| compound | case | theory | remark | result |
|---|---|---|---|---|
| bare Mo(110) | inhibitor layer of acetylacetone (enol) (bound by Hacac → C5H7O2* + ½ H2), 1.54 nm² cell | RPBE//r²SCAN+rVV10 | r2SCAN+rVV10 missed its lab check on layers' densities and losses; this form may be reached only by further steps | reaction energy per added molecule (from 0 to 0.7 per nm²) -1.15 eV; reaction energy per added molecule (from 0.7 to 1.3 per nm²) -1.10 eV; reaction energy per added molecule (from 1.3 to 2 per nm²) -0.92 eV; reaction energy per added molecule (from 2 to 2.6 per nm²) 0.03 eV; reaction energy per added molecule (from 2.6 to 3.3 per nm²) 1.23 eV; reaction energy per added molecule (from 3.3 to 3.9 per nm²) 1.95 eV |
| OH-terminated amorphous SiO₂ (4.1 OH nm⁻²) | reaction [C4H10O2Si]H* + HfCl4 → [C4H10O2Si]HfCl3* + HCl at a full inhibitor layer of butyltrihydroxysilane (bound by Si(nBu)(OH)3 + H* → SiC4H11O2* + H2O; 2.8 per nm²), less one molecule per cell,, 10 Pa gas pressure, 1.45 nm² cell | transition-state theory on rev-vdW-DF2//r²SCAN+rVV10 | not checked against measurements; one patch of a glass that a learned potential made; the slab has a lower form; with estimated vibrations | log10 of the rate constant of the reaction from the adsorbed state in s⁻¹ (250 °C) 7.1 |